First-principles data

With ωB97M-V//ωB97X-D3(BJ), we obtain for gaseous GaMe3(thf) (name: trimethyl(tetrahydrofuran)gallium) (remark: the ion is at best metastable) an RMS orbital radius r_rms of the additional electron in the fragmented negative ion of 2.4 Å.